Within r²SCAN+rVV10, HfCp(NMe2)3 adsorbed on fluorinated anatase TiO2(101), with 5.2 terminal F and 5.2 bridging F per nm² (not dissociated, surface concentration 0.86E14 cm-2) (remark: the gap nearly closes, so it's sensitive to the cell and method) is found to have a net charge of the adsorbed species by Bader partitioning of 0.96 e, an adsorption-induced vacuum level shift of -2.56 eV and a modulus of the adsorbate's Hirshfeld-projected spin magnetic moment of 0.99 Bohr magnetons.